PbInCl3 (space group Pnma) | DFT-HSE06 | calculated least direct gap 3.28 eV